## Mg₅S₃Te₂ (Immm)
DFT-LDA results
remark: doubtful: the gap is so narrow that the bands may be crossed or inverted
calculated lowest direct band-gap energy E_dir: 0.139 eV

## TaIr₆Ni₂ (C2/m)
MACE-MPA-0 (machine-learned potential) results
remark: without LO-TO splitting
highest phonon wavenumber at q = 0 (without LO–TO splitting): 184 1/cm